First-principles data

1. ReCoB2 in Amm2: r2SCAN+rVV10 N(E) within ~0.2 eV of EF 0.519 states/eV per atom, average electron speed at the Fermi level 3.009 10⁵ m/s
2. K5NaO2Po in P4/mmm: r2SCAN+D3(BJ)-ATM calculated minimum direct band gap 0.976 eV
3. Fe-Ir compound FeIr7 in No. 225: SevenNet-0 (machine-learned potential) (remark: not the ground state) isotropic aggregate VP 4.766 km/s, shear sound speed (polycrystalline) 1.976 km/s, Debye temperature derived from elastic moduli 274.5 K
4. ordered PbGeS0.5Te1.5 in No. 160: r²SCAN ρ_calc 6.814 g/cc, mean nearest-neighbor separation 2.902 angstrom, lattice constant a 4.290 angstrom, lattice parameter c 44.70 angstrom, avg. 1NN shell distance (Pb site) 3.128 angstrom